Computed values

formula & system & theory & remark & Fermi level, counted upwards from the conduction band minimum, at which the ion takes two electrons and parts into a neutral O vacancy and a distant ion (charge +1) [eV] \\
\hline
one F atom replacing one O atom in a-InGaZnO4 at a reduced density of 5.53 g/cm³ & O site originally coordinated by Ga (1.81 Å), Zn (1.92 Å) and In (2.13 Å) & HSE06 & a learned potential made the glass; not checked against measurements; one site in one model & 0.12 \\
single F-for-O substitution in an amorphous oxide with cation composition In:Ga:Zn = 2:3:1 & site: O, original bonds: O–Ga 1.84 Å, O–Ga 1.87 Å, O–In 2.07 Å & HISS & a learned potential made the glass; not checked against measurements; one site in one model & -0.20 \\